DFT results

transition-state theory on optB88-vdW//r2SCAN+rVV10 run on a-HfO2 (6.7 OH/nm²), reaction O-H* + HfCp(NMe2)3 → O-Hf(C5H5)(NMe2)2* + HNMe2 (HfCp(NMe2)3 = (cyclopentadienyl)tris(dimethylamido)hafnium) at a full inhibitor layer of benzotriazole (bound by benzotriazole + OH* → C6H4N3* + H2O; 4.2 per nm²), 1.19 nm² slab cell, gas phase at 10 Pa (remark: not checked against measurements; a surface atom is drawn up, over an unknown barrier; from a constrained structure, not a true saddle; one patch of a glass that a learned potential made; with estimated vibrations) finished: log10 of the forward rate constant from the adsorbed state (s⁻¹) at 250 °C = -33.8
transition-state theory on optB88-vdW//r2SCAN+rVV10 run on a-SiO2 (4.1 OH/nm²), H2O adsorbed on a full inhibitor layer of CF3COOH (bound by CF3COOH + OH* → C2O2F3* + H2O; 3.4 per nm²), lateral cell area: 1.45 nm² (remark: r2SCAN+rVV10 missed its lab check on layers' densities and losses; one patch of a glass that a learned potential made; the slab has a lower form) finished: Arrhenius E_des for intact molecular desorption at 250 °C = 0.48 eV, log10 of the molecular desorption rate constant in s⁻¹ at 150 °C = 10.2, log10 of the molecular desorption rate constant in s⁻¹ at 250 °C = 11.3, log10 of the molecular desorption rate constant in s⁻¹ at 350 °C = 12.0, log10 of the molecular desorption rate constant in s⁻¹ at 450 °C = 12.5
transition-state theory on r2SCAN+rVV10 run on TiN(111) with a full O overlayer on the next-layer N sites, a third of it H-terminated, carrying O-MoOF3* from MoOF4 + O-H* → O-MoOF3* + HF, H2 adsorbed, lateral cell area: 0.93 nm² (remark: not checked against measurements) finished: Arrhenius E_des for intact molecular desorption at 250 °C = 0.01 eV, log10 of the prefactor of molecular desorption in s⁻¹ at 250 °C = 12.1, log10 of the molecular desorption rate constant in s⁻¹ at 150 °C = 12.0, log10 of the molecular desorption rate constant in s⁻¹ at 250 °C = 12.0, log10 of the molecular desorption rate constant in s⁻¹ at 350 °C = 12.0, log10 of the molecular desorption rate constant in s⁻¹ at 450 °C = 12.0
transition-state theory on rev-vdW-DF2//r2SCAN+rVV10 run on W(110), with half a layer of O in threefold hollows (2×1), reaction [C6H6N]* + Hf(NMe2)4 → NMe2* + [C6H6N]Hf(NMe2)3 (Hf(NMe2)4 = tetrakis(dimethylamido)hafnium) at a full inhibitor layer of aniline (bound by aniline → C6H6N* + ½ H2; 3.5 per nm²), less one molecule per cell,, 1.70 nm² cell, gas at 10 Pa (remark: not checked against measurements; from a constrained structure, not a true saddle; with estimated vibrations) finished: log10 of the forward rate constant from the adsorbed state (s⁻¹) at 250 °C = -13.6
r2SCAN+rVV10 run on pristine Cu(111), reaction C8H20NSi* + H2O → SiMe2(nBu)(NMe2) + OH* at a full inhibitor layer of butyl(dimethylamino)dimethylsilane (bound by SiMe2(nBu)(NMe2) → SiC8H20N* + ½ H2; 1.3 per nm²), lateral cell area: 1.48 nm² finished: Bader net atomic charge of the reacting C at the saddle point = -1.17 e, Bader net atomic charge of the reacting N at the saddle point = -1.42 e, Bader net atomic charge of the reacting O at the saddle point = -1.20 e, Bader net atomic charge of the reacting H at the saddle point = 0.51 e